{"formula": "(110) Fe3Co2Ni surface", "sg": "#99", "case": "3.5 Å thick film", "xc": "PBEsol", "E_surf [J/m2]": 2.72}
{"formula": "ZrCoSi3", "sg": "#65", "case": "neutral silicon vacancy defect (site 3 of 3), supercell size: 50 atoms", "xc": "HSE06", "mean density of states in a window of roughly ±0.4 eV centred on EF [states/eV per atom]": 0.267}
{"formula": "Au8In3", "sg": "#12", "case": "silver substitutional on indium (next to 11 Au and 1 In), 1 out of 9", "xc": "HSE06", "remark": "doubtful: it includes the strain energy of another functional's geometry", "ΔE_sub [eV]": 0.22}
{"formula": "V12MoWMn2", "sg": "#139", "xc": "PBEsol", "B0 [GPa]": 224}